With r2SCAN with a full core hole, we obtain for an O atom (neighbours Ga at 1.86 Å (which has 4 O), Zn at 1.94 Å (4 O), Zn at 2.06 Å (4 O), Zn at 2.09 Å (5 O); 2.32 Å from the defect) at an O vacancy (charge +2; the missing O was bonded to 1 In and 3 Zn; nearest metals Zn at 2.1 Å, In at 2.2 Å, Zn at 2.7 Å, Zn at 2.8 Å and Ga at 3.3 Å) in InGaZnO4 (amorphous, low density, 5.53 g/cm³) (broadening of 1 eV, energy axis shifted so the ZnO peak matches experiment) (remark: such values missed their lab check; a learned potential made the glass) an oxygen K-edge photoabsorption onset (defined by σ reaching 0.25 Mb) of 532.51 eV, a center of gravity of the O K-edge absorption from 528 to 548 eV of 538.81 eV, an O K-edge NEXAFS peak position (1st of 2) of 534.7 eV and an absorption peak position E_peak at the O K edge (peak 2 of 2) of 542.7 eV.